Sr-substituted m-phase Hf$_{0.5}$Zr$_{0.5}$O$_{2}$ (P21/c) with a Sr cation fraction of 9.38% and a compensating O-vacancy fraction of 4.69%, stress-free, Zr$_{15}$Hf$_{14}$Sr$_{3}$O$_{61}$ SQS supercell, one configuration | r2SCAN+rVV10 | effective coordination number of O: 3.2 | mean bond length of oxygen atoms: 2.133 angstrom
polar orthorhombic (Pca21) Hf0.5Zr0.5O2 with Si on 6.25% of the cation sites and uncompensated vacancies on 1.56% of the O sites, stress-free, one quasi-random Hf15Zr15Si2O63 cell | r2SCAN+rVV10 | effective coordination number of O: 3.1 | mean bond length of oxygen atoms: 2.086 angstrom
Pca2₁ HfO$_{2}$ with Lu on 12.5% and Ta on 12.5% of the cation sites, stress-free, Hf$_{24}$Lu$_{4}$Ta$_{4}$O$_{64}$ SQS supercell, one configuration | r2SCAN+rVV10 | effective coordination number of O: 3.3 | mean bond length of oxygen atoms: 2.124 angstrom
polar orthorhombic (Pca21) HfO2 with Lu on 6.25% of the cation sites and Nb on 6.25% of the cation sites, stress-free, one quasi-random Hf28Lu2Nb2O64 cell | r2SCAN+rVV10 | effective coordination number of O: 3.4 | mean bond length of oxygen atoms: 2.127 angstrom